First-principles data

| crystal | symmetry | system | functional | remark | result |
|---|---|---|---|---|---|
| cobalt (Co) | P6_3/mmc | decohesion at a (0001) layer of copper atoms substituting for cobalt, 4.78 Cu per nm² or 1 per 4 primitive cells of the plane, neutral cell, cut between atomic planes 1.98 Å apart | r2SCAN on rescaled PBEsol geometries | not checked against measurements | change in unrelaxed cleavage energy per Cu atom with respect to the pristine crystal -0.27 eV; ideal cleavage strength (rigid separation, estimated at the opening where the PBEsol stress peaks) 32.9 GPa; peak traction change Δσ_max/σ_max,0 relative to the pure crystal (estimated at the PBEsol peak opening) -5.2 % |
| platinum (Pt) | Fm-3m | decohesion at a (111) layer of copper atoms substituting for platinum, 3.72 Cu per nm² or 1 per 4 primitive cells of the plane, neutral cell, cut between atomic planes 2.27 Å apart | r2SCAN+rVV10 on r2SCAN geometries | not checked against measurements | change in unrelaxed cleavage energy per Cu atom with respect to the pristine crystal 0.40 eV; ideal cleavage strength (rigid separation, estimated at the opening where the r2SCAN stress peaks) 31.4 GPa; relative shift of the maximum traction from the pure-crystal value, estimated at the opening of maximum traction in r2SCAN 5.1 % |